Compound	Symmetry	Theory	Magnetic moment [μB/atom]
BaGdO3	R-3c	r2SCAN	1.20
Ti8AlSn2	C2/m, No. 12	r2SCAN	0.00
K2SrPaSe4	P2/m	r2SCAN+rVV10	0.00
PbCdMn2Br8	P2/m	r2SCAN+U+rVV10	0.00
NaGdOSe	I-4m2, No. 119	r2SCAN	0.00
KZnTiSe3	P2_1/m, No. 11	r2SCAN+rVV10	0.17
Sr2Rh4BiSb3	P-4m2, No. 115	r2SCAN	0.00
KNaTaCl6	P-31c, No. 163	r2SCAN+rVV10	0.11